Simulation summary

- Pd(100)|MgO|NiO|MgO: VASP (PBE+U) work function 3.39 eV, ordering energy 77.9 meV, work of separation 0.684 J/m²